Calculated properties

We ran DD-PBE0 + transition-state theory with r2SCAN prefactors on missing oxygen atom in amorphous In-Ga-Zn oxide with In, Ga and Zn in the atomic ratio 10:1:1 (remark: a learned potential made the glass; not checked against measurements) and found that its standard deviation over samples of the activation energy of the defect's diffusivity (charge +2, 100 to 400 °C) is 0.11 eV.
We ran DD-PBE0 + transition-state theory with r2SCAN prefactors on V_O in a-In-Zn-O (In:Zn = 2:1) (remark: a learned potential made the glass; not checked against measurements) and found that its standard deviation over samples of the activation energy of the defect's diffusivity (charge +2, 100 to 400 °C) is 0.25 eV.